DFT results

DD-r2SCANH predicts that wurtzite beryllium oxide (P6_3mc, #186) (uniaxially strained by +2% along [11-20], zero transverse strain) has a calculated E_g (direct) of 11.23 eV. Experiment gives unstrained BeO (P63mc) a band gap of 10.6 eV.
r2SCAN+D3(BJ)-ATM gives LaSc3O6 (R3, #146) (remark: doubtful) a hole effective mass (harmonic mean over directions) of 2.202 mₑ.
DFT-HSE06 predicts that Cs2K2OBr2 (I4/mmm, #139) has a volume of 36.7 Å³/atom.
PBEsol+DMFT gives Mo2STe3 (P-3m1) (-3% biaxial strain in the (0001) plane, other dimensions held) a maximum long-time d-shell magnetic moment in the paramagnetic phase of 0.000 μ_B and an instantaneous d-shell moment (maximum over sites) of 1.764 μ_B.
GFN1-xTB (tight binding) gives Ge3Si5 (R3m, #160) (under uniaxial strain of +1.6% in the [0001] direction) a calculated E_g (direct) of 0.501 eV.
MACE-MPA-0 (machine-learned potential) gives TiMn2Ga (Fm-3m) a volume of 13.6 Å³/atom.
MACE-MPA-0 (machine-learned potential) gives Sc3HfN4 (Cmmm, #65) a bulk elastic modulus of 217 GPa.
HSE06+BSE predicts that LiMgGaO3 (Imm2) has a real part of the complex refractive index at 589 nm with excitonic effects of 1.907.